Computed values

We ran DFT-PBEsol on BaCu2S2 [P-3m1] and found that its frequency of the lowest Γ-point optical mode (negative values denote imaginary frequencies) is 58.63 cm⁻¹.

We ran PET-MAD-S 1.6 (machine-learned potential) on K2TeI6 [Fm-3m] and found that its frequency of the lowest Γ-point optical mode (negative values denote imaginary frequencies) is -36.35 cm⁻¹.

We ran DFT-PBEsol on rhombohedral Ag<sub>3</sub>AuSe<sub>2</sub> (silver gold selenide) [R-3c] and found that its frequency of the lowest Γ-point optical mode (negative values denote imaginary frequencies) is -40.65 cm⁻¹.

When monoclinic Pb<sub>2</sub>SnZnSe<sub>4</sub> (lead tin zinc selenide) [Pm] is calculated with MACE-MPA-0 (machine-learned potential), the frequency of the lowest Γ-point optical mode (negative values denote imaginary frequencies) is 17.57 cm⁻¹.

We ran DFT-PBEsol on monoclinic VNb<sub>4</sub> intermetallic [C2/m] and found that its frequency of the lowest Γ-point optical mode (negative values denote imaginary frequencies) is 82.28 cm⁻¹.

When monoclinic Sr<sub>2</sub>PbSnO<sub>6</sub> (strontium lead tin oxide) [P2<sub>1</sub>/c] is calculated with DFT-HSE06, the frequency of the lowest Γ-point optical mode (negative values denote imaginary frequencies) is 84.22 cm⁻¹.

We ran SevenNet-l3i5 (machine-learned potential) on hexagonal FeNiP (iron nickel phosphide) [P-62m] (shear strain of +1.8% between the [11-20] and [0001] directions) and found that its frequency of the lowest Γ-point optical mode (negative values denote imaginary frequencies) is 58.55 cm⁻¹.

We ran DFT-PBEsol on vacancy-ordered double perovskite rubidium hexachlorostannate and found that its frequency of the lowest Γ-point optical mode (negative values denote imaginary frequencies) is 18.77 cm⁻¹.

When rhombohedral Ti<sub>2</sub>Ge<sub>5</sub>C<sub>7</sub> [R3m] (ε<sub>biax</sub> = -1.2% in the (0001) plane) is calculated with DFT-PBEsol, the frequency of the lowest Γ-point optical mode (negative values denote imaginary frequencies) is 48.05 cm⁻¹, the average high-frequency dielectric constant is 11.11 and the isotropically averaged refractive index n(λ → ∞) is 3.333.

We ran MACE-MPA-0 (machine-learned potential) on monoclinic CaAs<sub>2</sub> (calcium arsenide) [P2<sub>1</sub>/m] and found that its frequency of the lowest Γ-point optical mode (negative values denote imaginary frequencies) is 61.92 cm⁻¹.

When Cd3Zn3S4Se2 [P3m1] is calculated with PET-MAD-S 1.6 (machine-learned potential), the frequency of the lowest Γ-point optical mode (negative values denote imaginary frequencies) is 27.46 cm⁻¹, the isotropic average of the lattice thermal conductivity tensor at 300 K is 6.994 W/(m·K), the κ<sub>lat</sub> ⊥ c at 300 K is 7.495 W/(m·K), the κ<sub>L</sub>,c(300 K) is 5.992 W/(m·K) and the orientation-averaged phonon thermal conductivity at 300 K for isotopically pure material is 7.255 W/(m·K).

We ran DFT-PBEsol on KAgZnSeS [P-1] (on the lattice of KAgCdSeS) and found that its frequency of the lowest Γ-point optical mode (negative values denote imaginary frequencies) is -26.54 cm⁻¹, its average high-frequency dielectric constant is 5.091 and its isotropically averaged refractive index n(λ → ∞) is 2.256.

We ran DFT-HSE06 on monoclinic AsNO [Cc] (in the unit cell of PNO) and found that its frequency of the lowest Γ-point optical mode (negative values denote imaginary frequencies) is 223.9 cm⁻¹.

When HfCr2N [P4/nmm] (on the lattice of HfV2N) is calculated with DFT-r2SCAN, the frequency of the lowest Γ-point optical mode (negative values denote imaginary frequencies) is -72.20 cm⁻¹.

When hexagonal LaCuAs (lanthanum copper arsenide) [P6<sub>3</sub>/mmc] (in the unit cell of LaAgAs) is calculated with PET-MAD-S 1.6 (machine-learned potential), the frequency of the lowest Γ-point optical mode (negative values denote imaginary frequencies) is 64.78 cm⁻¹.

When tetragonal Be<sub>2</sub>ZnHgS<sub>4</sub> (beryllium zinc mercury sulfide) [P-42m] (ε<sub>biax</sub> = +1% in the (001) plane) is calculated with DFT-HSE06, the frequency of the lowest Γ-point optical mode (negative values denote imaginary frequencies) is 67.99 cm⁻¹.

When tetragonal SrLa<sub>2</sub>Se<sub>2</sub>F<sub>4</sub> [I4/mmm] is calculated with r2SCAN+D3(BJ), the frequency of the lowest Γ-point optical mode (negative values denote imaginary frequencies) is 68.23 cm⁻¹, the average high-frequency dielectric constant is 4.623 and the isotropically averaged refractive index n(λ → ∞) is 2.150.

When stannite copper cadmium germanium selenide (uniaxial strain ∥ [100]: +1.6%, transverse dimensions constant) is calculated with DFT-r2SCAN, the frequency of the lowest Γ-point optical mode (negative values denote imaginary frequencies) is 48.05 cm⁻¹.

When PdSe2 [P21/c] (-2% biaxial strain in the (001) plane) is calculated with optB88-vdW, the frequency of the lowest Γ-point optical mode (negative values denote imaginary frequencies) is 68.89 cm⁻¹.

When SrMgPdZn [R3m] is calculated with DFT-PBEsol, the frequency of the lowest Γ-point optical mode (negative values denote imaginary frequencies) is 76.41 cm⁻¹, the basal-plane ρ<sub>e</sub>-ph at 300 K is 11.96 μΩ-cm, the ρ<sub>c</sub> (phonon-limited, 300 K) is 28.83 μΩ-cm, the λ<sub>e</sub>-ph is 0.367 and the electron mean free path (EMFP) at 300 K is 9.032 nm.

When Hg4S3Se [Pmm2] is calculated with PET-MAD-S 1.6 (machine-learned potential), the frequency of the lowest Γ-point optical mode (negative values denote imaginary frequencies) is 20.81 cm⁻¹.

When delafossite CuInO2 [R-3m] (+1.2% shear strain between [11-20] and [1-100]) is calculated with DFT-PBEsol, the frequency of the lowest Γ-point optical mode (negative values denote imaginary frequencies) is 125.2 cm⁻¹.

We ran DFT (LDA) on zincblende zinc telluride (shear strain of +4.5% between the [001] and [110] directions) and found that its frequency of the lowest Γ-point optical mode (negative values denote imaginary frequencies) is 185.7 cm⁻¹.

When tetragonal BaPtGa<sub>3</sub> intermetallic [I4mm] is calculated with SevenNet-l3i5 (machine-learned potential), the frequency of the lowest Γ-point optical mode (negative values denote imaginary frequencies) is 50.02 cm⁻¹.

We ran DFT-r2SCAN on orthorhombic BaIn<sub>2</sub>S<sub>2</sub>Se<sub>2</sub> [Cccm] and found that its frequency of the lowest Γ-point optical mode (negative values denote imaginary frequencies) is 42.79 cm⁻¹, its average high-frequency dielectric constant is 5.186 and its isotropically averaged refractive index n(λ → ∞) is 2.277.

When tetragonal Mo<sub>2</sub>IrSi<sub>3</sub> (molybdenum iridium silicide) [P4/mmm] (biaxially strained by +3% in the (110) plane, cell otherwise fixed) is calculated with DFT-PBEsol, the frequency of the lowest Γ-point optical mode (negative values denote imaginary frequencies) is 23.66 cm⁻¹.

We ran DFT-r2SCAN on Pt4ZnGa3Ge4 [P-43m] and found that its frequency of the lowest Γ-point optical mode (negative values denote imaginary frequencies) is 73.01 cm⁻¹.

As measured, unstrained ZnO (P63mc) has an electronic permittivity of 3.73 and a refractive index of 2.008 (298 K). As measured, unstrained ZnO (hexagonal, P63mc) has a size of the birefringence of 0.016 (at 589 nm). When B1 zinc oxide (uniaxial strain ε = -0.5% along [111]) is calculated with PBEsol+D4, the frequency of the lowest Γ-point optical mode (negative values denote imaginary frequencies) is 243.1 cm⁻¹, the average high-frequency dielectric constant is 5.388, the isotropically averaged refractive index n(λ → ∞) is 2.321 and the signed birefringence (n<sub>ε</sub> − n<sub>ω</sub>) is -0.004.

When rhombohedral La<sub>4</sub>Hg<sub>3</sub>Ga intermetallic [R-3m] is calculated with DFT-PBEsol, the frequency of the lowest Γ-point optical mode (negative values denote imaginary frequencies) is 33.78 cm⁻¹.

We ran DFT-r2SCAN on trigonal LaSc<sub>2</sub>In<sub>3</sub>N<sub>6</sub> (lanthanum scandium indium nitride) [P3m1] and found that its frequency of the lowest Γ-point optical mode (negative values denote imaginary frequencies) is 47.68 cm⁻¹, its isotropic average of the lattice thermal conductivity tensor at 300 K is 4.364 W/(m·K), its κ<sub>lat</sub> ⊥ c at 300 K is 4.681 W/(m·K) and its orientation-averaged phonon thermal conductivity at 300 K for isotopically pure material is 4.366 W/(m·K).

When V2Au [C2/m] is calculated with DFT-r2SCAN, the frequency of the lowest Γ-point optical mode (negative values denote imaginary frequencies) is 93.03 cm⁻¹.

When tetragonal AgPdCuSn intermetallic [I-4m2] is calculated with DFT-r2SCAN, the frequency of the lowest Γ-point optical mode (negative values denote imaginary frequencies) is 77.12 cm⁻¹, the basal-plane ρ<sub>e</sub>-ph at 300 K is 10.69 μΩ-cm, the ρ<sub>c</sub> (phonon-limited, 300 K) is 10.23 μΩ-cm, the λ<sub>e</sub>-ph is 0.447 and the electron mean free path (EMFP) at 300 K is 9.092 nm.